Calculated properties

## monoclinic ZrO2 (P21/c, no. 14), point defect Ba_Zr, total spin moment of 2 μB in the +2 charge state and 1 μB in the +1 charge state
DD-r2SCAN results
remark: the same atoms are lower as another defect; the host also self-traps holes; from an extrapolated curve; such barriers missed their lab check, and real ones can be far lower
classical capture barrier from the configuration-coordinate curves (hole capture at charge +1): 0.02 eV
Marcus capture barrier (hole capture at charge +1): 0.03 eV

## monoclinic HfO2 (P21/c), W on Hf's site next to interstitial H, net spin 1 μB at charge +2 and 2 μB at charge +1, in a metastable form at charge +1
r2SCAN meta-GGA results
remark: the spin is unsure; the pair isn't bound at some charges; from an extrapolated curve; such barriers missed their lab check, and real ones can be far lower
classical capture barrier from the configuration-coordinate curves (electron capture at charge +2): 0.35 eV